First-principles data

| formula | symmetry | case | functional | result |
|---|---|---|---|---|
| orthorhombic Cu$_{3}$AgSr$_{4}$ | Pmm2 | -0.5% strain applied along the [100] axis | r²SCAN | unit cell dimension a 4.432 Å; unit-cell parameter b 4.510 Å; lattice constant c 11.65 Å; mass per unit volume 4.626 g cm⁻³; mean nearest-neighbour (NN) spacing 2.895 Å; distance from copper to the closest atom in its first coordination shell 2.537 Å |
| orthorhombic Zn$_{2}$ZrHf$_{5}$O$_{2}$ | Amm2 | under an applied pressure of 4 GPa | r²SCAN | unit cell dimension a 8.696 Å; unit-cell parameter b 3.340 Å; lattice constant c 10.95 Å; mass per unit volume 11.97 g cm⁻³; mean nearest-neighbour (NN) spacing 2.343 Å; distance from zirconium to the closest atom in its first coordination shell 2.270 Å |
| tetragonal Zn$_{2}$IrSc$_{3}$ | P4/mmm | - | r²SCAN | unit cell dimension a 3.280 Å; lattice constant c 9.958 Å; mass per unit volume 7.097 g cm⁻³; mean nearest-neighbour (NN) spacing 2.834 Å |
| cubic SnRuLa$_{3}$ | Pm$\bar{3}$m | - | r²SCAN | unit cell dimension a 5.432 Å; mass per unit volume 6.595 g cm⁻³; mean nearest-neighbour (NN) spacing 2.941 Å; distance from ruthenium to the closest atom in its first coordination shell 2.716 Å; longest Ru–neighbour distance in the first coordination sphere 2.716 Å |
| tetragonal InScY$_{2}$N | P4/mmm | - | r²SCAN | unit cell dimension a 4.799 Å; lattice constant c 4.517 Å; mass per unit volume 5.614 g cm⁻³; mean nearest-neighbour (NN) spacing 2.522 Å |
| rhombohedral Mo$_{2}$VTi$_{2}$ | R$\bar{3}$m | under an applied pressure of 4 GPa | r²SCAN | unit cell dimension a 4.391 Å; lattice constant c 13.53 Å; mass per unit volume 7.468 g cm⁻³; mean nearest-neighbour (NN) spacing 2.635 Å; distance from vanadium to the closest atom in its first coordination shell 2.711 Å; longest V–neighbour distance in the first coordination sphere 3.054 Å |
| orthorhombic CuScCaS$_{3}$ | Cmcm | - | r²SCAN | unit cell dimension a 3.747 Å; unit-cell parameter b 12.49 Å; lattice constant c 9.750 Å; mass per unit volume 3.564 g cm⁻³; mean nearest-neighbour (NN) spacing 2.431 Å |
| cubic AlAg$_{2}$NaF$_{6}$ | Fm$\bar{3}$m | under an applied pressure of 6 GPa | HSE06 | unit cell dimension a 7.793 Å; mass per unit volume 5.329 g cm⁻³; mean nearest-neighbour (NN) spacing 2.012 Å; distance from fluorine to the closest atom in its first coordination shell 1.784 Å; longest F–neighbour distance in the first coordination sphere 1.784 Å; volumetric strain -7.593 % |